1. FeB-type lanthanum monosilicide: r2SCAN density 5.35 g/cm³, cohesive energy 5.10 eV/atom; vs expt.: density = 5.386 g/cm³ (orthorhombic, X-ray density)
2. tetragonal Li₃SbTe₈ (I4/mmm, #139): r²SCAN+rVV10 width of the clear window above the lowest plasmon 0.00 eV, width of the hyperbolic range of photon energy 0.00 eV, chroma C* 3, lightness L* 91, redness a* -1, yellowness b* 3
3. tetragonal La₂C₃ (lanthanum sesquicarbide) (I4/mmm, #139): PET-OMat, harmonic (on a structure that the potential relaxed and DFT didn't) lowest optical phonon at Γ (negative if imaginary) by a learned potential 96 cm⁻¹, highest phonon at Γ without the LO shift by a learned potential 1494 cm⁻¹, lowest phonon among the waves that double the cell (negative if imaginary) by a learned potential -33 cm⁻¹, most imaginary phonon (negative, or 0 if there is none) by a learned potential -33 cm⁻¹, top of the phonon spectrum by a learned potential 1499 cm⁻¹
4. rhombohedral H₂Lu₂PtSe (R3m, #160): HSE06 theoretical band gap 0.0 eV
5. monoclinic Cd₁₂Hg₂La₂Zn₃ (C2/m, #12): PBEsol mean linear thermal expansion at 300 K in the full quasi-harmonic approximation by PBEsol 27.1 10⁻⁶/K, share of the other modes' expansion at 300 K that stiffening modes cancel, by PBEsol 0.0 %
6. CsCN (R3m): r²SCAN+rVV10 mean electron effective mass 0.75 m_e
7. trigonal Au₂Mg₃Pt₄Y₃ (P3̄m1, #164): r2SCAN width of the hyperbolic range of photon energy 0.00 eV, chroma C* 23, lightness L* 86, redness a* -3, yellowness b* 22, least plasma energy over polarisations 6.16 eV
8. triclinic Hf₃O₈Th (P1, #1): r2SCAN theoretical band gap 4.9 eV
9. tetragonal Mg₆P₂Sr (P4/mmm, #123): r2SCAN net magnetic moment 0.0 μB/atom
10. tetragonal Al₃Ga₂Pt₃Si (I4̄m2, #119): r2SCAN formation energy -0.8 eV/atom
11. cristobalite-type boron phosphate (I4̄, #82), wavelength: 532: crystal optics for second-harmonic generation (r²SCAN's bands, shifted to HSE06's gap) birefringence at 532 nm 0.006; vs expt.: size of the birefringence = 0.0052 (at 1014 nm)
12. rhombohedral Bi₂Li₃Pd₂ (R3m, #160): PBEsol net magnetic moment 0.0 μB/atom
13. orthorhombic In₃LiMg₂ (Pmma, #51): r2SCAN width of the hyperbolic range of photon energy 0.00 eV, chroma C* 2, lightness L* 90, redness a* 1, yellowness b* 1, least plasma energy over polarisations 5.93 eV
14. tetragonal Ca₃SnTe₄ (I4/mmm, #139): r²SCAN+rVV10 density 4.85 g/cm³, energy above competing phases 13 meV/atom, cohesive energy 4.02 eV/atom
15. rhombohedral double perovskite Ba₂BiO₆Ta: r²SCAN+rVV10 volume 16 Å³/atom
16. Mg2ThSiN4 (I-42m): r2SCAN (remark: without LO-TO splitting) highest zone-center phonon frequency 757 cm-1
17. Mg(ClO2)2 (Ccce): r²SCAN+rVV10 volume 13 Å³/atom
18. tetragonal As₃Pt₄Sr₂ (I4̄m2, #119): r2SCAN theoretical band gap 0.0 eV
19. hexagonal Pd₆PrSi₄ (P6̄m2, #187): r2SCAN bulk modulus 168 GPa
20. orthorhombic Al₂O₃ (aluminum oxide) (Pna2₁, #33): DD-r²SCANH theoretical band gap 9.1 eV; vs expt.: Al2O3 (α, R-3c): band gap = 8.8 eV (direct)
21. hexagonal Ir₃P₂Sc₃Si (P6̄2m, #189): r2SCAN density 9.72 g/cm³, cohesive energy 6.34 eV/atom, states at Fermi level 0.347 per eV per atom
22. hexagonal InSSeTl (P6₃/mmc, #194): r²SCAN+rVV10 net magnetic moment 0.0 μB/atom
23. Na4Bi2Te (C2/m): r²SCAN+rVV10 density 5.09 g/cm³, energy above competing phases 46 meV/atom, cohesive energy 2.38 eV/atom, states at Fermi level 0.15 per eV per atom
24. tetragonal GeSnTe₂ (P4/mmm, #123): r2SCAN volume 30 Å³/atom